Simulation summary

RS-DDH+SOC predicts that RbKSnCl6 [I-4] has a calculated Eg of 5.57 eV.

PBEsol+D3(BJ) gives Si2N2O (disilicon dinitride oxide) [Cmc21] a calculated Eg of 5.03 eV.